Calculated properties

gas-phase ligand-exchange intermediate for ZrCl4 + Al(N(CH3)2)3 → Zr(N(CH3)2)Cl3 + Al(N(CH3)2)2Cl, singlet, with both the old and the new bonds
functional: ωB97X-D3(BJ)
S_rel (298 K, 1 bar, separated reactants as zero): -186.1 J/(mol K)
r(Zr–N) for the extra bond linking the two reactants: 2.38 angstrom
Mayer bond order for the additional inter-reactant Zr-N bond: 0.47
Hirshfeld fragment charge (first reactant): -0.17 e

reactant complex of the gas-phase abstraction Rh(EtCp)(cod) + OH → Rh(cyclo[C(CHCH3)CHCHCHCH])(cod) + H2O, doublet; cod: 1,5-cyclooctadiene
functional: ωB97X-D3(BJ)
S_rel (298 K, 1 bar, separated reactants as zero): -135.9 J/(mol K)
r(Rh–O) for the extra bond linking the two reactants: 2.25 angstrom
Mayer bond order for the additional inter-reactant Rh-O bond: 0.66
Hirshfeld fragment charge (first reactant): 0.35 e
net spin population on the first reactant fragment: 0.75

post-reactive complex in the gas-phase reaction of HfH3(CH3O) with H2 to give HfH4 and CH3OH, singlet
functional: ωB97X-D3(BJ)
S_rel (298 K, 1 bar, separated reactants as zero): -97.7 J/(mol K)
Hirshfeld fragment charge (first reactant): 0.00 e

encounter complex in the gas-phase protolytic reaction of WOF4 with PH3 yielding WO(PH2)F3 and HF, singlet
functional: ωB97X-D3(BJ)
S_rel (298 K, 1 bar, separated reactants as zero): -138.7 J/(mol K)
Hirshfeld fragment charge (first reactant): -0.23 e

the product complex of the gas-phase ligand exchange NiCl2 + AlH(CH3)2 → NiHCl + Al(CH3)2Cl, triplet
functional: ωB97X-D3(BJ)
S_rel (298 K, 1 bar, separated reactants as zero): -151.2 J/(mol K)
r(Cl–Al) for the extra bond linking the two reactants: 2.30 angstrom
Mayer bond order for the additional inter-reactant Cl-Al bond: 0.60
Hirshfeld fragment charge (first reactant): 0.06 e
net spin population on the first reactant fragment: 1.85

product adduct of the vapor-phase abstraction step WO2Cl2 + SiCl3 → WO2Cl + SiCl4, doublet
functional: ωB97X-D3(BJ)
S_rel (298 K, 1 bar, separated reactants as zero): -154.2 J/(mol K)
Hirshfeld fragment charge (first reactant): -0.26 e
net spin population on the first reactant fragment: 0.95

initial complex of RuCl2(CO)3 with Al(CH3)3 on the gas-phase ligand-exchange pathway to Ru(CH3)Cl(CO)3 + Al(CH3)2Cl, singlet
functional: ωB97X-D3(BJ)
S_rel (298 K, 1 bar, separated reactants as zero): -176.2 J/(mol K)
Hirshfeld fragment charge (first reactant): 0.33 e

reactant complex of the gas-phase oxidative addition WCp2 + SiH2Cl2 → W(SiH2Cl)Cp2Cl, triplet
functional: ωB97X-D3(BJ)
S_rel (298 K, 1 bar, separated reactants as zero): -178.4 J/(mol K)
r(W–Cl) for the extra bond linking the two reactants: 3.23 angstrom
Mayer bond order for the additional inter-reactant W-Cl bond: 0.25
r(C–Si) for the extra bond linking the two reactants: 2.87 angstrom
Mayer bond order for the additional inter-reactant C-Si bond: 0.14
Hirshfeld fragment charge (first reactant): 0.58 e